{"compound": "MnZnOS", "space_group": "P3m1", "system": "-2.25% uniaxial deformation along [0001], cell otherwise fixed", "method": "DFT (PBE)", "remark": "without LO-TO splitting", "ω_max(Γ) [cm⁻¹]": 442}
{"compound": "CoTi2", "space_group": "Fm-3m", "method": "optB88-vdW", "remark": "without LO-TO splitting", "ω_max(Γ) [cm⁻¹]": 267}
{"compound": "SnHg3Se3Te", "space_group": "Pm", "method": "rev-vdW-DF2", "volume [Å^3/atom]": 29.5}
{"compound": "BaTiO3", "space_group": "P6_3/mmc", "method": "DFT (PBEsol)", "density [g/cm³]": 5.361, "⟨d_NN⟩ [angstrom]": 2.147, "unit-cell edge length a [angstrom]": 5.755, "cell length c [angstrom]": 5.036, "average of the 6 shortest interatomic distances from the Ti site [angstrom]": 1.964, "measured": "BaTiO3 (tetragonal, P4mm): density = 6.02 g/cm³ (calculated from crystal structure)"}
{"compound": "EuPtBi", "space_group": "P-6m2", "system": "at 2 GPa", "method": "DFT (r2SCAN)", "remark": "doubtful: the cell isn't fully relaxed", "net spin moment [Bohr magnetons per atom]": 2.28}
{"compound": "Hf2SnGeO8", "space_group": "Immm", "system": "at 5 GPa", "method": "MACE-MPA-0 (machine-learned potential)", "volume [Å^3/atom]": 11.6}
{"compound": "Al3Zn", "space_group": "Pm-3m", "method": "AM05", "volume [Å^3/atom]": 15.4}
{"compound": "SnS2", "system": "2D form, +1.5% equibiaxial in-plane strain", "method": "DFT (LDA)", "remark": "without LO-TO splitting", "ω_max(Γ) [cm⁻¹]": 350}